First-principles data

Q: What does a mean-field microkinetic model on RPBE//rev-vdW-DF2 (worse than guessing on published processes) give for IrCl(CO)3 + NH3 + H2 thermal ALD of Ir on an Ir(111) substrate, reactants dosed in the order listed (doses: 10 Pa for 2 s then 100 Pa for 10 s then 100 Pa for 10 s, with 5 s purges) (remark: this model missed its lab check; the model has no sink for the precursor's carbon, so any that stays limits growth; no growth of Ir; that may be false, as this functional puts deposition too far uphill)?
A: The net Ir loading per cycle at T = 100 °C is 0.00 atoms/nm².